First-principles data

At the r2SCAN-D4/SMD//B3LYP-D4 level, the aqueous cleavage of the Si-O bond of Si(OH)3-OSi(OH)3 (a cluster model of SiO2) by H2O2 (keeping its O-O bond) (3 further explicit waters, etchant at 1 mol/L, an alternative to the lowest path found, associative path) (remark: this method missed its lab check) shows a Gibbs energy of activation at 25 °C taken as the largest increase from the reactants or any preceding minimum of 69.8 kJ mol⁻¹.